Simulation summary

Ga9ScY2 (No. 123), Tb_{Y}, on 1 of 4 sublattice sites | SevenNet-l3i5 (machine-learned potential) | substitution energy E_sub 0.02 eV
MgCuIn4 (I4/mcm), Au substituting for Cu, 1 in 4 | r2SCAN+SOC (remark: doubtful: it includes the strain energy of another functional's geometry) | substitution energy E_sub -0.91 eV
As3CaRh4 (No. 123), Ge_{As} (8-fold site), on 1 of 12 sublattice sites | PBEsol | substitution energy E_sub -0.39 eV
rock-salt InN, Hg_{In}, on 1 of 16 sublattice sites | PET-OMAD-S (machine-learned potential) | substitution energy E_sub 2.67 eV
HfTiSe3Te (P21/m), Sb substituting for Ti, 1 in 4 | vdW-DF-cx (remark: doubtful: it includes the strain energy of another functional's geometry) | substitution energy E_sub 2.91 eV
TiVS3 (P21/m), Sb substituting for S (4-fold site), 1 in 18 | r2SCAN | substitution energy E_sub 2.70 eV
Cd2Se3Zn (No. 44), Au_{Cd}, on 1 of 10 sublattice sites | PBEsol+D3 (remark: doubtful: it includes the strain energy of another functional's geometry) | substitution energy E_sub 2.39 eV
chalcopyrite P2SnZn (No. 122), Re_{Zn}, on 1 of 8 sublattice sites | LDA (remark: doubtful: it includes the strain energy of another functional's geometry) | substitution energy E_sub 2.01 eV
orthorhombic Cd2O4Sn, H_{O} (4-fold site), on 1 of 16 sublattice sites | PBEsol | substitution energy E_sub 3.78 eV
Ba2CdS3 (Pnma), Sc substituting for Ba (10-fold site), 1 in 16 | r2SCAN | substitution energy E_sub 2.60 eV
AsGe2La4 (No. 122), Si_{Ge}, on 1 of 8 sublattice sites | PBEsol | substitution energy E_sub 0.40 eV
Al4As6Ga3P (No. 8), Cd_{Ga} (next to 2 As and 2 P), on 1 of 6 sublattice sites | r2SCAN | substitution energy E_sub 1.36 eV
AsLa2O2SbZn2 (No. 99), Cd_{Zn}, on 1 of 8 sublattice sites | PET-OMAD-S (machine-learned potential) | substitution energy E_sub 0.23 eV
FeIr3 (No. 123), Pb_{Ir} (site 2 of 2), on 1 of 24 sublattice sites | PBEsol | substitution energy E_sub 2.10 eV
Ga3InN4 (No. 156), Sn_{Ga} (site 3 of 6), on 1 of 18 sublattice sites | PBEsol | substitution energy E_sub 2.17 eV
Ag3BiTe4 (No. 12), S_{Te} (next to 4 Ag and 2 Bi), on 1 of 12 sublattice sites | HSE06 (remark: doubtful: it includes the strain energy of another functional's geometry) | substitution energy E_sub 0.18 eV